Computed values

Within MS-B86bl, rock-salt indium(III) nitride [Fm-3m] (uniaxial strain ∥ [110]: +1.5%) is found to have a density of states within about 0.2 eV of the Fermi energy of 0.043 states/eV per atom, an E(ε) − E(0) of 1.920 meV/atom and a longitudinal stress in uniaxial tension (+) or compression (−) of 3.758 GPa.
Within r2SCAN, La4Lu [R-3m] (at a pressure of 2 GPa) is found to have a density of states within about 0.2 eV of the Fermi energy of 1.515 states/eV per atom.
CaVO2H [P4/mmm] was studied in r2SCAN (remark: not the ground state; doubtful), where its density of states within about 0.2 eV of the Fermi energy equals 0.391 states/eV per atom.
Within LDA, AgLaCoAl2 [P4/mmm] is found to have a density of states within about 0.2 eV of the Fermi energy of 0.568 states/eV per atom.
CaYIr2Ga [Imm2] (sheared by +1.5% between the [001] and [100] axes) was studied in PBEsol, where its density of states within about 0.2 eV of the Fermi energy equals 0.537 states/eV per atom, its E(ε) − E(0) equals 0.657 meV/atom and its shear component of the stress tensor equals 0.708 GPa.
MgHf3N4 [Pm-3m] was studied in GAM, where its density of states within about 0.2 eV of the Fermi energy equals 0.155 states/eV per atom.
Within LDA+SOC, WCuAl2 [P4/mmm] is found to have a density of states within about 0.2 eV of the Fermi energy of 0.697 states/eV per atom.
molybdenum triboride [R-3m] was studied in HSE12s, where its density of states within about 0.2 eV of the Fermi energy equals 0.098 states/eV per atom.
ZrMoSi6 [P4/mmm] was studied in LDA, where its density of states within about 0.2 eV of the Fermi energy equals 0.668 states/eV per atom and its maximum spin magnetic moment on a single atom equals 0.000 Bohr magnetons.
A15 V3Pt (uniaxial strain ∥ [110]: +1.5%) was studied in TM, where its density of states within about 0.2 eV of the Fermi energy equals 1.430 states/eV per atom.
Sc3Sb2Se [Immm] (-1.2% uniaxial strain along [100]) was studied in vdW-DF-cx, where its density of states within about 0.2 eV of the Fermi energy equals 0.389 states/eV per atom.
Ti4CO [P2/m] was studied in MS0, where its density of states within about 0.2 eV of the Fermi energy equals 0.732 states/eV per atom.
Within MS0, tetragonal yttrium disilicide is found to have a density of states within about 0.2 eV of the Fermi energy of 0.333 states/eV per atom.
Within r²SCAN-L, molybdenum phosphide [P6_3/mmc] is found to have a density of states within about 0.2 eV of the Fermi energy of 0.463 states/eV per atom.
Within TM, Ti3TaC [Pm-3m] is found to have a density of states within about 0.2 eV of the Fermi energy of 0.994 states/eV per atom.
Within r2SCAN, SrCu2Si [P6_3/mmc] (using the CaCu2Si cell parameters) is found to have a density of states within about 0.2 eV of the Fermi energy of 0.303 states/eV per atom.